Computed values

1. α-W (100) contact on tetragonal AgYTe2 (001): r²SCAN+rVV10 with HSE06 band edges (remark: this method failed a lab check: a barrier's change between two metals on one substrate) φBn 0.39 eV, φBp 1.04 eV
2. cubic NbRuSb (110) covered by hexagonal BaAgP (10-12): r²SCAN+rVV10 work of separation W_sep 1.92 J m-2, shortest distance across the interface 2.57 Å, dipole-induced potential shift at the interface -1.19 eV
3. hexagonal perovskite Ba5Nb4O15 (0001) covered by orthorhombic CoB (001): r²SCAN+rVV10 (remark: this method failed a lab check: work of separation) work of separation W_sep 1.39 J m-2
4. interface between CoSn2 and AlGaN2 (000-1): r²SCAN with HSE06 band edges (remark: this method failed its lab check) φBn 2.54 eV, φBp 1.65 eV
5. tetragonal ZnF2 (101) covered by hexagonal Tc (0001): r²SCAN+rVV10 (remark: this method failed a lab check: work of separation) work of separation W_sep 1.15 J m-2
6. amorphous ZrO2 with a crystalline TaWC2 overlayer, interfacial oxygen 4.5 nm⁻²: r2SCAN (remark: a learned potential made the glass) Φm,vac (separated metal slab) 6.692 eV
7. Cu (001)–MgSiN2 (100) (β-NaFeO2 type) interface: r²SCAN+rVV10 interfacial separation 1.88 Å
8. tetragonal MnGa (001) contact on tetragonal CuBSe2 (101): r²SCAN+rVV10 with HSE06 band edges (remark: this method failed a lab check: a barrier's change between two metals on one substrate) φBn 1.54 eV, φBp 0.81 eV
9. zinc-blende BeTe (110) covered by tetragonal ZnGeAs2 (110): r²SCAN+rVV10 ideal work of separation 1.34 J m-2, minimum film–substrate interatomic distance 2.21 Å, dipole-induced energy shift at the interface 0.17 eV
10. S in place of Si at the interface of WSi2(110) on Si(001), 1.12×10¹⁴ per cm²: r2SCAN (remark: the reference site may not be converged; an idealized interface; this method failed its lab check) segregation energy from bulk Si -2.28 eV, segregation energy from bulk WSi2 -2.62 eV, relative solute energy in bulk WSi2 (solute in bulk Si taken as zero) 0.34 eV
11. rhombohedral TlBiS2 (0001) on top of rhombohedral RbHoSe2 (0001): r²SCAN+rVV10 with HSE06 band edges (remark: 4f levels left out) valence band discontinuity ΔEv (positive if higher in the film) 0.85 eV
12. cubic CsHgF3 (100) covered by monoclinic NbSe3 (001): r²SCAN+rVV10 shortest distance across the interface 2.01 Å, dipole-induced potential shift at the interface -0.32 eV
13. orthorhombic PdS2 (001) on top of orthorhombic Ca2SnO4 (010): r²SCAN+rVV10 with HSE06 band edges valence band discontinuity ΔEv (positive if higher in the film) 2.37 eV, conduction band discontinuity ΔEc (positive if higher in the film) -1.20 eV
14. TiO2 (100) (P4_2/mnm) covered by rock-salt MgO (100): r²SCAN+rVV10 ideal work of separation 0.93 J m-2, minimum film–substrate interatomic distance 1.98 Å, dipole-induced energy shift at the interface -2.55 eV
15. SnS on BiClTe: r²SCAN+rVV10 interlayer binding energy per unit area 15.89 meV/Å², interlayer spacing 3.471 Å, interface dipole (ID) 0.005 eV
16. Tl (0001)–Li2SiO3 (100) (lithium metasilicate type) interface: r²SCAN+rVV10 interfacial separation 2.88 Å